Computed values

Task: estimate the r2SCAN+rVV10 result for the band of the symmetric N-H stretch of NH2 bonded to Si (4 modes per cell) at the reacting site before the step N-H* + MoO2Cl2 → N-MoO2Cl* + HCl on (NH2 + H)/Si(100)-(2×1) with one pair on every dimer and all pairs oriented alike along the row (slab model with a cell area of 1.2 nm²) (remark: not checked against measurements; this method's intensities are noisy on Si and Ge, and weak ones by twofold or more).
Answer: infrared intensity I⊥ (per cell, field perpendicular to the surface plane) 11 km/mol

Task: estimate the DFT (PBEsol) result for the band of the symmetric Si-O stretch of OH bonded to Si (mixed with the bend of OH bonded to Si; motion of the slab's own bonds; one mode per cell) on amorphous SiO2 with 2.1 OSiMe3 and 2.1 OH per nm² (1.5 nm² cell) (remark: not checked against measurements; one small patch, and a learned potential made the glass).
Answer: infrared intensity I⊥ (per cell, field perpendicular to the surface plane) 0.1 km/mol